Simulation summary

Compound, Symmetry, Case, Method, Remark, Result
Pb2SiGe2, Cm, -, BLYP, doubtful: it includes the strain energy of another functional's geometry, ΔEf 0.25 eV/atom
AuAlS2, No. 13, uniaxial strain ∥ [001]: +2.25%, PET-OMat-S+D3(BJ) (machine-learned potential), without LO-TO splitting, highest optical phonon frequency at Γ 435 1/cm